[HSE06+D3(BJ)] SeTeZr (Cm, #8), As substituting for Te (site 1 of 4), on 1 of 12 sublattice sites: density of states within about 0.4 eV of the Fermi level = 0.126 states/eV per atom